Simulation summary

crystal & symmetry & case & functional & remark & change in unrelaxed cleavage energy per Ca atom with respect to the pristine crystal [eV] & critical stress σ_c for rigid cleavage, estimated at the r²SCAN peak-stress opening [GPa] & relative shift of the maximum traction from the pure-crystal value, estimated at the opening of maximum traction in r2SCAN [%] \\
\hline
Al2O3 & R-3c & brittle cleavage along a (01-12) sheet of Ca solutes occupying Al lattice sites, corundum-type structure, 2.05 Ca per nm² or 1 per 2 primitive cells of the plane, neutral cell, cut between atomic planes 1.35 Å apart, with O outermost on both sides & PBEsol on rescaled r2SCAN geometries & not checked against measurements & -1.20 & 36.8 & -8.5 \\